First-principles data

r²SCAN+SOC gives a neutral Al vacancy (site 2 of 3) in Sr2Pt3AgAl4 (space group P-4m2) (30-atom cell, from the pure elements) (remark: doubtful: it includes the strain energy of another functional's geometry) a formation energy of 2.12 eV. DFT-r2SCAN gives a neutral vacancy on the Cu sublattice (V<sub>Cu</sub>) in PdCu (space group #166) (supercell size: 32 atoms, chemical potential limit: Pd-rich) a formation energy of 1.02 eV. DFT-r2SCAN predicts that a neutral Ga interstitial in Ca2Ga7Ge (space group P-4m2) (30-atom cell, from the pure elements) has a formation energy of 2.25 eV. PET-OMat-S (machine-learned potential) gives a neutral vacancy on the Ga sublattice (V<sub>Ga</sub>) (site 2 of 4) in Ga<sub>8</sub>Al<sub>3</sub> (space group #12) (supercell size: 44 atoms, chemical potential limit: Ga-rich) a formation energy of 0.16 eV. LAK gives a neutral O self-interstitial (O<sub>i</sub>) in Ca<sub>2</sub>BiTaO<sub>6</sub> (space group #148) (30-atom supercell, referenced to the pure elements) (remark: doubtful: it includes the strain energy of another functional's geometry) a formation energy of 0.16 eV. DFT-HSE06 predicts that a neutral Pt antisite on the Ni site (Pt<sub>Ni</sub>) (site 1 of 2) in CoPtNi<sub>6</sub> (space group #187) (24-atom supercell, referenced to the pure elements) (remark: doubtful: it includes the strain energy of another functional's geometry) has a formation energy of -0.31 eV. DFT-PBEsol predicts that a neutral vacancy on the Mn sublattice (V<sub>Mn</sub>) (site 3 of 5) in BiMn<sub>7</sub>O<sub>12</sub> (space group #8) (40-atom supercell, referenced to the pure elements) has a formation energy of 2.02 eV. DFT-HSE06 predicts that a neutral vacancy on the Te sublattice (V<sub>Te</sub>) (site 4 of 4) in Cd<sub>4</sub>ZnSeTe<sub>4</sub> (space group #8) (30-atom supercell, referenced to the pure elements) (remark: doubtful: it includes the strain energy of another functional's geometry) has a formation energy of 2.56 eV. vdW-DF2 predicts that a neutral Sn antisite on the Ca site (Sn<sub>Ca</sub>) in CaZn<sub>2</sub>Sn<sub>2</sub> (space group #129) (30-atom supercell, referenced to the pure elements) (remark: doubtful: it includes the strain energy of another functional's geometry) has a formation energy of 2.44 eV. DFT-HSE06 predicts that a neutral vacancy on the Sn sublattice (V<sub>Sn</sub>) in SnGeSi<sub>4</sub>N<sub>8</sub> (space group #82) (56-atom supercell, referenced to the pure elements) has a formation energy of 7.78 eV. HSE06+D3(BJ) predicts that a neutral S antisite on the Se site (S<sub>Se</sub>) (site 3 of 7) in HfSn<sub>4</sub>S<sub>3</sub>Se<sub>7</sub> (space group #156) (45-atom supercell, referenced to the pure elements) (remark: doubtful: it includes the strain energy of another functional's geometry) has a formation energy of -0.20 eV. r²SCAN+D3(BJ) gives a neutral Pd antisite on the Zr site (Pd<sub>Zr</sub>) (13-fold site) in Zr<sub>4</sub>PdAg (space group #123) (24-atom supercell, referenced to the pure elements) a formation energy of 0.63 eV. DFT-PBEsol gives a neutral vacancy on the Fe sublattice (V<sub>Fe</sub>) (7-fold site) in ScMo<sub>2</sub>Fe<sub>9</sub> (space group #166) (36-atom supercell, referenced to the pure elements) a formation energy of 1.81 eV. revTPSS predicts that a neutral vacancy on the Sn sublattice (V<sub>Sn</sub>) (next to 2 Ge and 2 Si) in ordered Sn<sub>0.125</sub>Ge<sub>0.75</sub>Si<sub>0.125</sub> (space group #8) (32-atom supercell, referenced to the pure elements) (remark: doubtful: it includes the strain energy of another functional's geometry) has a formation energy of 2.48 eV. DFT-HSE06 predicts that a neutral vacancy on the Hf sublattice (V<sub>Hf</sub>) (site 4 of 4) in Hf<sub>4</sub>Zr<sub>2</sub>C<sub>3</sub>N<sub>3</sub> (space group #25) (24-atom supercell, referenced to the pure elements) (remark: doubtful: it includes the strain energy of another functional's geometry) has a formation energy of 5.05 eV. DFT-PBEsol predicts that a neutral vacancy on the Pt sublattice (V<sub>Pt</sub>) in Fe<sub>3</sub>PtNi<sub>4</sub> (space group #47) (32-atom supercell, referenced to the pure elements) has a formation energy of 1.59 eV. DFT-r2SCAN predicts that a neutral vacancy on the Ag sublattice (V<sub>Ag</sub>) (site 2 of 3) in Au<sub>6</sub>Ag<sub>5</sub>Ge (space group #71) (36-atom supercell, referenced to the pure elements) has a formation energy of 0.45 eV. MACE-MPA-0 (machine-learned potential) predicts that a neutral vacancy on the Ga sublattice (V<sub>Ga</sub>) (10-fold site) in CaPdGa<sub>11</sub> (space group #2) (26-atom supercell, referenced to the pure elements) has a formation energy of -0.05 eV. PET-OMat-S (machine-learned potential) predicts that a neutral vacancy on the Al sublattice (V<sub>Al</sub>) (site 1 of 2) in WAlN<sub>2</sub> (space group #156) (32-atom supercell, referenced to the pure elements) has a formation energy of 4.85 eV. DFT-HSE06 gives a neutral vacancy on the La sublattice (V<sub>La</sub>) in LaPdIn (space group #157) (27-atom supercell, referenced to the pure elements) (remark: doubtful: it includes the strain energy of another functional's geometry) a formation energy of 3.38 eV. rSCAN gives a neutral La vacancy in SrLaRu2Si2 (space group P4mm) (24-atom cell, from the pure elements) (remark: doubtful: it includes the strain energy of another functional's geometry) a formation energy of 2.70 eV. DFT-PBEsol predicts that a neutral Pd antisite on the Se site (Pd<sub>Se</sub>) (3-fold site) in Pd<sub>5</sub>Se<sub>8</sub> (space group #119) (supercell size: 26 atoms, chemical potential limit: Pd-rich) has a formation energy of 0.37 eV. DFT-HSE06 gives a neutral Zn vacancy in BaCaZn2Ga2 (space group P-3m1) (24-atom cell, from the pure elements) (remark: doubtful: it includes the strain energy of another functional's geometry) a formation energy of 1.24 eV. PET-OMat-S (machine-learned potential) gives a neutral Zn vacancy (site 4 of 5) in Be2Zn5S4Se3 (space group R3m) (56-atom cell, from the pure elements) a formation energy of 2.53 eV.